{"compound": "silicon (100)-(2×1) surface with one NH₂ group and one hydrogen atom per dimer and the groups lined up on one side of the row", "system": "band of the C-C stretch of CH3 bonded to C (mixed with the rock of CH3 bonded to C; the higher in wavenumber of 2 such; one mode per cell) at the reacting site after the step N-H* + Hf(NEtMe)4 → N-Hf(NEtMe)3* + HNEtMe, 1.2 nm² cell", "method": "rev-vdW-DF2", "remark": "the product may have lower forms", "mean length of the stretching bonds [Å]": 1.534}